Computed values

Q: What does r2SCAN give for a Ga atom (neighbours O at 1.82, 1.84, 1.85 and 1.85 Å; nearest metal Ga at 2.94 Å; 2.8 Å from the defect) at interstitial H (charge +1; as a hydroxyl; nearest metals Ga at 2.4 Å, Zn at 2.7 Å, Ga at 2.8 Å, Zn at 2.8 Å and Ga at 3.4 Å) in amorphous Ga-Zn oxide (Ga:Zn = 1:1) (remark: such values missed their lab check; a learned potential made the glass)?
A: The ⁷¹Ga NMR quadrupolar coupling parameter C_Q is 4.8 MHz and the asymmetry parameter η of the electric field gradient tensor is 0.36.

Q: What does LAK on r2SCAN geometries give for a Ga atom (bonded to 6 O at 1.88 to 2.24 Å) in amorphous In-Ga oxide (In:Ga = 1:5) (defect-free, quenched sample 8) (remark: such values missed their lab check; a learned potential made the glass)?
A: The ⁷¹Ga NMR quadrupolar coupling parameter C_Q is -23.1 MHz.

Task: estimate the HSE06 on r2SCAN geometries result for a Ga atom (neighbours O at 1.84, 1.89 and 1.90 Å; H at 1.62 Å; nearest metal Ga at 3.01 Å; 1.62 Å from the defect) at an O vacancy holding two H (charge +2; as one H on metal and a hydroxyl; the missing O was bonded to 1 In, 2 Ga and 1 Zn; nearest metals Ga at 1.8 Å, Ga at 2.3 Å, In at 2.4 Å, Zn at 2.8 Å and Ga at 3.4 Å) in a-In–Ga–Zn–O with cation ratio In:Ga:Zn = 2:3:1 (remark: such values missed their lab check; a learned potential made the glass; the sign means little, as η is near 1).
Answer: ⁷¹Ga NMR quadrupolar coupling parameter C_Q 13.1 MHz and asymmetry parameter η of the electric field gradient tensor 0.91

Q: What does r2SCAN with semicore states give for a Ga atom (bonded to 4 O at 1.83 to 1.89 Å) (the highest in coupling of 3 such) in amorphous Ga-Zn oxide (Ga:Zn = 2:1) (defect-free, quenched sample 7) (remark: such values missed their lab check; a learned potential made the glass)?
A: The ⁷¹Ga NMR quadrupolar coupling parameter C_Q is 20.1 MHz.

Q: What does LAK on r2SCAN geometries give for a Ga atom (bonded to 4 O; to 5 O without the defect; 3.70 Å from the defect) at interstitial H (charge -1; as a hydroxyl; nearest metals Ga at 2.3 Å, Ga at 2.6 Å, Ga at 2.7 Å, Zn at 3.0 Å and Ga at 3.2 Å) in amorphous Ga-Zn-O with Ga:Zn = 5:1 (remark: such values missed their lab check; a learned potential made the glass; metals trap two of the electrons; includes a lasting rearrangement of the glass)?
A: The ⁷¹Ga NMR quadrupolar coupling parameter C_Q is -19.8 MHz.

Q: What does r2SCAN with semicore states give for a Ga atom (bonded to 4 O at 1.83 to 1.88 Å) in a-In–Ga–Zn–O with cation ratio In:Ga:Zn = 1:4:1 (melt-quench model no. 8, without defects) (remark: such values missed their lab check; a learned potential made the glass)?
A: The ⁷¹Ga NMR quadrupolar coupling parameter C_Q is -18.5 MHz.

Q: What does HSE06 on r2SCAN geometries give for a Ga atom (bonded to 5 O; 3.23 Å from the defect) at an O vacancy (charge +2; the missing O was bonded to 3 Ga; nearest metals Ga at 2.1 Å, Ga at 2.1 Å, Ga at 2.2 Å, Ga at 3.1 Å and Ga at 3.1 Å) in amorphous Ga2O3 (remark: such values missed their lab check; a learned potential made the glass)?
A: The ⁷¹Ga NMR quadrupolar coupling parameter C_Q is 15.3 MHz.

Q: What does LAK on r2SCAN geometries give for a Ga atom (bonded to 4 O; 3.73 Å from the defect) at an O vacancy holding one H (charge +1; as H on metal; the missing O was bonded to 1 In and 2 Ga; nearest metals Ga at 1.8 Å, Ga at 1.9 Å, In at 2.1 Å, Ga at 3.0 Å and Ga at 3.3 Å) in amorphous In-Ga-O with In:Ga = 1:2 (remark: such values missed their lab check; a learned potential made the glass)?
A: The ⁷¹Ga NMR quadrupolar coupling parameter C_Q is 23.8 MHz.

Task: estimate the r2SCAN result for a Ga atom (bonded to 5 O; 3.69 Å from the defect) at an O vacancy holding one H (charge +1; as H on metal; the missing O was bonded to 3 Ga; nearest metals Ga at 1.7 Å, Ga at 2.0 Å, Ga at 2.3 Å, Ga at 3.3 Å and In at 3.5 Å) in amorphous In-Ga-O with In:Ga = 1:1 (remark: such values missed their lab check; a learned potential made the glass).
Answer: ⁷¹Ga NMR quadrupolar coupling parameter C_Q -24.4 MHz and asymmetry parameter η of the electric field gradient tensor 0.87